Compound  Case  Method  Remark  Total electron-impact ionization cross section Q_ion(100 eV) [Å²]  Total electron-impact ionization cross section Q_ion(200 eV) [Å²]  Total electron-impact ionization cross section Q_ion(500 eV) [Å²]  Total electron-impact ionization cross section Q_ion(1000 eV) [Å²]
gaseous WSF4  name: tetrafluorosulfidotungsten  binary-encounter-Bethe (BEB) theory on Hartree-Fock orbitals with an ωB97M-V threshold  not checked against measurements; Hartree-Fock's electronic state may differ from DFT's  9.95  8.83  5.70  3.60
gaseous SOBr2  name: thionyl bromide  binary-encounter-Bethe (BEB) theory on Hartree-Fock orbitals with an ωB97M-V threshold  not checked against measurements  11.0  8.60  4.98  3.00
gaseous GeH3(iBu)  name: isobutylgermane  binary-encounter-Bethe (BEB) theory on Hartree-Fock orbitals with an ωB97M-V threshold  not checked against measurements  14.5  11.2  6.45  3.88
gaseous GeH3(SiH3)  name: (silyl)germane  binary-encounter-Bethe (BEB) theory on Hartree-Fock orbitals with an ωB97M-V threshold  not checked against measurements  8.30  6.07  3.33  1.97
gaseous AlH3(C2H4)  name: (ethylene)trihydridoaluminium  binary-encounter-Bethe (BEB) theory on Hartree-Fock orbitals with an ωB97M-V threshold  not checked against measurements  9.06  6.82  3.85  2.30
gaseous RuF3(OH)  name: trifluoro(hydroxo)ruthenium  binary-encounter-Bethe (BEB) theory on Hartree-Fock orbitals with an ωB97M-V threshold  not checked against measurements; its ionization threshold is unsure; Hartree-Fock's electronic state may differ from DFT's; a ground state's spin is unsure  7.96  7.42  4.96  3.17
gaseous SiH3O  name: siloxy radical  binary-encounter-Bethe (BEB) theory on Hartree-Fock orbitals with an ωB97M-V threshold  not checked against measurements  5.03  4.03  2.38  1.45
gaseous HNCO  name: isocyanic acid  binary-encounter-Bethe (BEB) theory on Hartree-Fock orbitals with an ωB97M-V threshold  not checked against measurements  4.53  3.89  2.43  1.51
gaseous SnCl3(dmae)  name: trichloro(2-dimethylaminoethoxo)tin  binary-encounter-Bethe (BEB) theory on Hartree-Fock orbitals with an ωB97M-V threshold  not checked against measurements  24.4  19.4  11.4  6.90
gaseous Pd(O2CH)2  name: bis(formato)palladium  binary-encounter-Bethe (BEB) theory on Hartree-Fock orbitals with an ωB97M-V threshold  not checked against measurements; Hartree-Fock's electronic state may differ from DFT's  13.2  11.6  7.38  4.63
gaseous SiFClBr2  name: dibromochlorofluorosilane  binary-encounter-Bethe (BEB) theory on Hartree-Fock orbitals with an ωB97M-V threshold  not checked against measurements  12.7  9.96  5.79  3.50
gaseous S(O)H2  name: dihydridooxosulfur  binary-encounter-Bethe (BEB) theory on Hartree-Fock orbitals with an ωB97M-V threshold  not checked against measurements  5.28  4.31  2.58  1.57
gaseous ZnEt(NCO)  name: ethyl(isocyanato)zinc  binary-encounter-Bethe (BEB) theory on Hartree-Fock orbitals with an ωB97M-V threshold  not checked against measurements  11.9  10.1  6.37  4.02
gaseous OsOCl4  name: tetrachlorooxoosmium  binary-encounter-Bethe (BEB) theory on Hartree-Fock orbitals with an ωB97M-V threshold  not checked against measurements; its ionization threshold is unsure; Hartree-Fock's electronic state may differ from DFT's  16.4  13.2  7.80  4.74
gaseous B(CH2SiMe3)Cl2  name: dichloro(trimethylsilylmethyl)borane  binary-encounter-Bethe (BEB) theory on Hartree-Fock orbitals with an ωB97M-V threshold  not checked against measurements  21.0  16.4  9.44  5.68
gaseous MoO2Cl2(SMe2)  name: dichloro(dimethyl sulfide)dioxomolybdenum  binary-encounter-Bethe (BEB) theory on Hartree-Fock orbitals with an ωB97M-V threshold  not checked against measurements; Hartree-Fock's electronic state may differ from DFT's  20.1  16.3  9.72  5.93
gaseous (CH2SiH2)3  name: 1,3,5-trisilacyclohexane  binary-encounter-Bethe (BEB) theory on Hartree-Fock orbitals with an ωB97M-V threshold  not checked against measurements  18.1  13.8  7.79  4.65
gaseous HfCl3(OSiH3)  name: trichloro(siloxo)hafnium  binary-encounter-Bethe (BEB) theory on Hartree-Fock orbitals with an ωB97M-V threshold  not checked against measurements; Hartree-Fock's electronic state may differ from DFT's  16.7  13.2  7.70  4.65
gaseous NBr  name: nitrogen monobromide  binary-encounter-Bethe (BEB) theory on Hartree-Fock orbitals with an ωB97M-V threshold  not checked against measurements; its ionization threshold is unsure  5.11  4.01  2.33  1.40
gaseous Ge(CH2SiMe3)Cl3  name: trichloro(trimethylsilylmethyl)germane  binary-encounter-Bethe (BEB) theory on Hartree-Fock orbitals with an ωB97M-V threshold  not checked against measurements  24.6  19.1  11.0  6.60
gaseous Si(OMe)3(OiPr)  name: isopropoxytrimethoxysilane  binary-encounter-Bethe (BEB) theory on Hartree-Fock orbitals with an ωB97M-V threshold  not checked against measurements  23.6  19.5  11.8  7.23
gaseous CMe4  name: neopentane  binary-encounter-Bethe (BEB) theory on Hartree-Fock orbitals with an ωB97M-V threshold  not checked against measurements  13.7  10.8  6.27  3.79
gaseous AlCl3(AsH3)  name: (arsine)trichloroaluminium  binary-encounter-Bethe (BEB) theory on Hartree-Fock orbitals with an ωB97M-V threshold  not checked against measurements  15.5  11.8  6.66  3.97
gaseous IrF3(OH)  name: trifluoro(hydroxo)iridium  binary-encounter-Bethe (BEB) theory on Hartree-Fock orbitals with an ωB97M-V threshold  not checked against measurements; its ionization threshold is unsure; Hartree-Fock's electronic state may differ from DFT's  8.28  7.65  5.09  3.25
gaseous OiPr  name: isopropoxyl radical  binary-encounter-Bethe (BEB) theory on Hartree-Fock orbitals with an ωB97M-V threshold  not checked against measurements  8.82  7.24  4.35  2.66
gaseous SiH3(OtBu)  name: (tert-butoxy)silane  binary-encounter-Bethe (BEB) theory on Hartree-Fock orbitals with an ωB97M-V threshold  not checked against measurements  15.2  12.2  7.14  4.33
gaseous TeF3  name: tellurium trifluoride  binary-encounter-Bethe (BEB) theory on Hartree-Fock orbitals with an ωB97M-V threshold  not checked against measurements  6.37  5.70  3.70  2.34
gaseous YCl2(OiPr)  name: dichloro(isopropoxo)yttrium  binary-encounter-Bethe (BEB) theory on Hartree-Fock orbitals with an ωB97M-V threshold  not checked against measurements; Hartree-Fock's electronic state may differ from DFT's  18.8  15.0  8.80  5.33
gaseous BS  name: boron monosulfide  binary-encounter-Bethe (BEB) theory on Hartree-Fock orbitals with an ωB97M-V threshold  not checked against measurements  5.02  3.74  2.09  1.24
gaseous SbOF  name: fluorooxoantimony  binary-encounter-Bethe (BEB) theory on Hartree-Fock orbitals with an ωB97M-V threshold  not checked against measurements  6.07  5.09  3.14  1.94
gaseous BMe2(NCO)  name: (isocyanato)dimethylborane  binary-encounter-Bethe (BEB) theory on Hartree-Fock orbitals with an ωB97M-V threshold  not checked against measurements  11.2  9.17  5.51  3.37
gaseous Ta(CF3)Cl4  name: tetrachloro(trifluoromethyl)tantalum  binary-encounter-Bethe (BEB) theory on Hartree-Fock orbitals with an ωB97M-V threshold  not checked against measurements; Hartree-Fock's electronic state may differ from DFT's  18.4  15.3  9.35  5.77